H-terminated Si(110) (one H per surface Si atom), etch step (*Si)(*SiH)SiF2 + H2O(g) → (*SiH)SiF2(OH) + *SiH (H2O breaking the Si-Si back bond; once the site has reacted with 1 HF), A_cell = 1.25 nm² by transition-state theory on HSE06-D3(BJ)//r2SCAN+rVV10 (remark: r2SCAN+rVV10 missed its lab check on barriers; a higher saddle may lie on the way) -> log10 of the reaction rate per free site in s⁻¹ from the gas phase at 1 Torr and 25 °C -9.7, log10 of the reaction rate per free site in s⁻¹ from the gas phase at 1 Torr and 250 °C -4.7, log10 of the reaction rate per free site in s⁻¹ from the gas phase at 1 Torr and 600 °C -1.9, common logarithm of the rate coefficient in s⁻¹ for crossing the barrier from the adsorbed state at 25 °C -3.4, common logarithm of the rate coefficient in s⁻¹ for crossing the barrier from the adsorbed state at 250 °C 2.6
bare TiN(100), surface N atom (bonded to 5 Ti, and to Si of the adsorbate; 0.3 Å above the adsorbate-free surface's top heavy atom) beside intact adsorbed Si2Cl6, coverage 0.86 per nm² by r2SCAN on r2SCAN+rVV10 geometries (remark: partly dissociated, with a bond stretched by over 18%) -> Bader charge on N in the ground state -2.00 e, Bader atomic charge q(N) in the core-hole final state, hole charge counted -1.62 e